We ran r²SCAN+rVV10 on a neutral Sn atom on C's site in H-covered diamond(110) (1.07 nm² cell) (remark: includes a rearrangement of the surface) and found that its q_Bader(Sn), first atomic layer is 1.50 e, its Bader charge of the Sn atom in the second atomic layer is 1.76 e, its Bader charge of the Sn atom in the third atomic layer is 1.77 e and its net Bader charge of the tin atom in the fourth atomic layer is 1.77 e.
When a top Sn atom (originally bonded to 5 O and 1 F) carrying 2 acnac (the surface has 2 F fewer; acnac = 4-iminopent-2-en-2-olate) on fluorinated (110)-oriented rutile SnO₂ with a surface fluorine concentration of 9.3 atoms nm⁻² (1.29 nm² cell) is calculated with r²SCAN+rVV10 (remark: a state may be metastable; crowded by its periodic images; sensitive to the slab's thickness), the q_Bader(Sn) is 2.50 e, the Q_Bader(ligands, total) is -0.86 e, the outward shift of the Sn atom is 1.77 angstrom, the shortest Sn-surface bond distance, d_min is 2.06 angstrom and the remaining back-bond count of the Sn atom to the surface is 3.
We ran r²SCAN on a Sn_In center in InAl₃As₄ (P4̄3m) (an ordered alloy) and found that its Q_Bader(Sn), q = +1 is 0.86 e and its Q_Bader(Sn), q = 0 is 0.74 e.